Computed values

Compound	Symmetry	Case	Theory	Result
Al4 Co1 Ni2	C2/m, #12	(100)-oriented surface, 4.4 Å slab	DFT-PBEsol	density of states within about 0.2 eV of the Fermi level 0.460 states/eV per atom
B2 K1 O6 Sb1	R-3, #148	-	hybrid DFT (HSE06)	theoretical widest gap near the Fermi level 5.536 eV; theoretical gap between filled and empty levels 5.536 eV